According to PET-OMat-S (machine-learned potential), orthorhombic LaPrFe$_2$Ge$_6$ in Pmn2$_1$, orthorhombic (2:2 superlattice) has an energy of formation of -0.51 eV/atom.